First-principles data

We ran r2SCAN meta-GGA on TaOsIr (space group No. 40) and found that its density is 20.31 g cm⁻³, its energy relative to competing phases is 228 meV atom⁻¹, its atomisation energy per atom is 8.01 eV atom⁻¹ and its DOS(EF) is 0.97 per eV per atom. We ran r²SCAN+rVV10 on NbMoO5F (space group No. 6) and found that its incompressibility is 61 GPa.